DFT results

TiFeCuSb in F4̄3m was studied in DFT (r2SCAN), where its largest atom-resolved magnetic moment equals 1.89 Bohr magnetons, its volume magnetization μ0M equals 0.00 T and its unsigned degree of spin polarisation at EF equals 0.00 %.
SrVSi₂O₆ in C2/c was studied in r2SCAN+U, where its largest atom-resolved magnetic moment equals 2.26 Bohr magnetons, its volume magnetization μ0M equals 0.00 T and its energy by which FM order is favored over the best competing order equals -37.8 meV per magnetic atom.